First-principles data

## BaYBi (No. 139)
r2SCAN+rVV10 results
formation energy per atom: -0.9 eV per atom

## Y3CoBi (No. 11)
r2SCAN+rVV10 results
formation energy per atom: -0.5 eV per atom